First-principles data

DFT-HSE06 run on C_Si near the interface of SiO2 with the polar (0001) and (000-1) faces of 4H-SiC, 4H-SiC(000-1) C-face/SiO2, interface no. 2, 1.4 Å on the semiconductor side (remark: one site in one model; one charge is only metastable; includes a wider rearrangement of the stack; this method missed its lab check) finished: (0/-2) charge transition level above the VBM of 4H-SiC = 3.48 eV, (-1/-2) charge transition level above the VBM of 4H-SiC = 3.32 eV
DFT-HSE06 run on C on Si's site near the interface of Al2O3 on 4H-SiC(0001), 0.6 Å into the 4H-SiC from interface 2, the C face, (000-1), of 4H-SiC against Al2O3, at a site bonded to 4 C (remark: one site in one model; includes a wider rearrangement of the stack; not converged with the cell's size; this method missed its lab check) finished: (-1/-2) charge transition level above the VBM of 4H-SiC = 2.63 eV, -1/-2 charge-transition level with respect to the 4H-SiC CBM, positive below it = 0.50 eV, ε(-1/-2) − E_VBM, a-Al2O3 = 5.09 eV, trap depth below the conduction band of amorphous Al2O3, -1/-2 transition = 0.35 eV